DFT results

formula & symmetry & system & functional & remark & substitution energy E_sub [eV] \\
\hline
ordered W0.25Mo0.75Te2 & P-6m2 & Se atom occupying a Te lattice site (site 2 of 4), 1 in 24 & rVV10 & - & -0.53 \\
CuBa2HgO4 & P4/mmm & La atom occupying a Ba lattice site, 1 in 8 & PET-OMAD-S (machine-learned potential) & - & 0.17 \\
HfGeO4 & Cmmm & B substituting for Ge, under -0.8% of biaxial strain in the (010) plane (on the ordered crystal's own axes), 1 in 4 & MACE-MPA-0 (machine-learned potential) & - & 0.62 \\
TaSe2 (tantalum diselenide) & P63/mmc & As atom occupying a Se lattice site, 1 in 16 & optB88-vdW & doubtful: it includes the strain energy of another functional's geometry & 1.68 \\
ordered Sn0.25Si0.25Ge0.5 & P3m1 & Bi atom occupying a Sn lattice site (site 3 of 3), 1 in 9 & r²SCAN & doubtful: it includes the strain energy of another functional's geometry & 1.09 \\
Mg4GaBi & R-3m & Al substituting for Mg (10-fold site), 1 in 16 & GGA-PBE & doubtful: the cell isn't fully relaxed & 0.64 \\
NbGeSb & P4/nmm & Bi atom occupying a Sb lattice site, 1 in 8 & PET-OMat-S (machine-learned potential) & - & 0.76 \\
hexagonal molybdenum disilicide & - & Ta atom occupying a Mo lattice site, 1 in 9 & PET-MAD-S 1.6 (machine-learned potential) & - & 0.26 \\
Ga7AlN8 & Cm & P substituting for N (site 2 of 6), 1 in 24 & GGA-PBEsol & - & 2.29 \\
rocksalt yttrium nitride & Fm-3m & Hf atom occupying an Y lattice site, 1 in 16 & r²SCAN & doubtful & -0.30 \\
Ni2Sc & Fd-3m & Co atom occupying a Ni lattice site, 1 in 16 & PET-OMat-S (machine-learned potential) & - & 0.34 \\
trigonal selenium & - & substitutional As impurity, 1 in 27 & PET-OMat-S (machine-learned potential) & - & 0.22 \\
LiRh2As & Fm-3m & Co substituting for Rh, 1 in 16 & PET-OMat-S (machine-learned potential) & - & 0.70 \\
ordered Mg0.5Zn0.5O & R-3m & F atom occupying an O lattice site, under -1.5% of biaxial strain in the (0001) plane ({111} on the underlying cubic axes), 1 in 26 & GGA-PBE & doubtful: it includes the strain energy of another functional's geometry & 1.02 \\
Sn4LiNaAs4 & P-1 & In atom occupying a Sn lattice site (site 1 of 2), 1 in 12 & r²SCAN & - & 0.01 \\
wurtzite cadmium sulfide & P63mc & P atom occupying a S lattice site, under +0.75% of biaxial strain in the (0001) plane, 1 in 18 & LDA & - & 2.64 \\